adsorbed SiBrN(CH₃)₂ on Si-terminated Mo₃Si(110) was studied in rev-vdW-DF2, where its shortest N–Mo bond length between adsorbate and surface equals 2.37 Å, its shortest bond from adsorbate Si to surface Si equals 2.35 Å, its shortest Si–Mo bond length between adsorbate and surface equals 2.47 Å, its longest C-N bond length in the adsorbate equals 1.49 Å, its internal N-Si bond length of the adsorbate equals 1.84 Å and its internal Si-Br bond length of the adsorbate equals 2.28 Å.
the gas-phase dissociative electron attachment e⁻ + AuMe(C2H4) → Au(C2H4)⁻ (as loosely held pieces) + CH3 was studied in r2SCAN-D4//ωB97X-D3(BJ) (remark: not checked against measurements), where its thermochemical threshold at 0 K equals 1.53 eV.